DFT results

compound  space group  theory  phonon-limited basal-plane resistivity at 300 K [μΩ-cm]  phonon-limited resistivity along the c axis at 300 K [μΩ-cm]  electron-phonon coupling constant λ  electronic MFP λe (T = 300 K) [nm]
Ta2BaNaO6  #123  r2SCAN meta-GGA  14.63  13.65  0.199  15.80
ZnAg2Au  #119  r2SCAN meta-GGA  6.178  5.690  0.396  14.89